Simulation summary

Task: estimate the DFT-r2SCAN result for a self-trapped electron in K$_{2}$Sn(NH$_{2}$)$_{6}$ (space group No. 148) (remark: no self-trapped carrier was found).
Answer: E$_{trap}$ 0.00 eV

Q: What does r2SCAN+rVV10 give for a self-trapped hole in C$_{10}$H$_{14}$N$_{8}$O$_{4}$S$_{2}$ (space group No. 14)?
A: The E$_{trap}$ is 0.64 eV, the energy level above the valence band maximum is 1.18 eV, the structural distortion energy ΔE$_{dist}$ is 0.54 eV and the hopping barrier is 0.17 eV.

Q: What does r2SCAN+rVV10 give for a self-trapped electron in CdZn3Te4 (space group P-43m) (remark: no self-trapped carrier was found)?
A: The E$_{trap}$ is 0.00 eV.

Q: What does DFT-r2SCAN give for a self-trapped electron in Na3Cd2AsO6 (space group C2/m) (remark: no self-trapped carrier was found)?
A: The E$_{trap}$ is 0.00 eV.

Task: estimate the DFT-r2SCAN result for a self-trapped hole in wurtzite-stannite Cu2CdGeS4 (space group Pmn21) (remark: no self-trapped carrier was found).
Answer: E$_{trap}$ 0.00 eV

Task: estimate the DFT-r2SCAN result for a self-trapped hole in RuAsSe (space group No. 4) (remark: no self-trapped carrier was found).
Answer: E$_{trap}$ 0.00 eV

Q: What does r2SCAN+rVV10 give for a self-trapped hole in BaPtCl6 (space group C2/c)?
A: The E$_{trap}$ is 0.34 eV, the energy level above the valence band maximum is 1.15 eV and the structural distortion energy ΔE$_{dist}$ is 0.81 eV.

Q: What does r2SCAN+rVV10 give for a self-trapped electron in CdZnTe2 (space group Cm) (remark: no self-trapped carrier was found)?
A: The E$_{trap}$ is 0.00 eV.

Q: What does DFT-r2SCAN give for a self-trapped electron in BaSr$_{2}$AlO$_{4}$F (space group No. 140)?
A: The E$_{trap}$ is 0.17 eV, the trap level below the conduction band edge is 1.22 eV and the structural distortion energy ΔE$_{dist}$ is 1.05 eV.

Q: What does DFT-r2SCAN give for a self-trapped hole in Li$_{2}$CdSnS$_{4}$ (space group No. 31)?
A: The E$_{trap}$ is 0.11 eV, the energy level above the valence band maximum is 0.77 eV and the structural distortion energy ΔE$_{dist}$ is 0.66 eV.

Q: What does DFT-r2SCAN give for a self-trapped electron in Sr2InNbO6 (space group P21/c)?
A: The E$_{trap}$ is 0.60 eV, the trap level below the conduction band edge is 1.59 eV, the structural distortion energy ΔE$_{dist}$ is 0.99 eV and the hopping barrier is 0.25 eV.

Q: What does DFT-r2SCAN give for a self-trapped electron in LiInMo3O8 (space group P3m1)?
A: The E$_{trap}$ is 0.31 eV, the trap level below the conduction band edge is 0.77 eV, the structural distortion energy ΔE$_{dist}$ is 0.46 eV and the hopping barrier is 0.11 eV.

Task: estimate the DFT-r2SCAN result for a self-trapped hole in Mg$_{6}$TiO$_{8}$ (space group No. 225).
Answer: E$_{trap}$ 0.58 eV, energy level above the valence band maximum 1.93 eV, structural distortion energy ΔE$_{dist}$ 1.35 eV and hopping barrier 0.17 eV

Q: What does r2SCAN+rVV10 give for a self-trapped hole in HgBeTe2 (space group I-42d) (remark: no self-trapped carrier was found)?
A: The E$_{trap}$ is 0.00 eV.

Task: estimate the r2SCAN+rVV10 result for a self-trapped hole in WMoSe$_{4}$ (space group No. 35) (remark: no self-trapped carrier was found).
Answer: E$_{trap}$ 0.00 eV

Q: What does DFT-r2SCAN give for a self-trapped hole in Sc$_{6}$WO$_{12}$ (space group No. 148)?
A: The E$_{trap}$ is 0.60 eV, the energy level above the valence band maximum is 1.90 eV, the structural distortion energy ΔE$_{dist}$ is 1.30 eV and the hopping barrier is 0.18 eV.